Calculated properties

We ran MEAM (force field) on V (space group Im-3m) (+1% biaxial strain in the (001) plane) and found that its strain energy per atom is 1.973 meV per atom and its average in-plane stress (tensile positive) is 2.259 GPa.

When cubic ZnS (-2.4% uniaxial strain along [111]) is calculated with Stillinger-Weber (force field), the strain energy per atom is 2.532 meV per atom and the axial stress under uniaxial loading (tensile positive) is -1.782 GPa.

We ran DFT (PBE) on TiSiC2 (space group P3m1) (+2% uniaxial strain along [1-100]) and found that its strain energy per atom is 3.593 meV per atom and its axial stress under uniaxial loading (tensile positive) is 4.822 GPa.

When Zn2STe (space group P-4m2, tetragonal) (+1.5% biaxial strain in the (001) plane) is calculated with LAK, the strain energy per atom is 3.292 meV per atom and the average in-plane stress (tensile positive) is 1.579 GPa.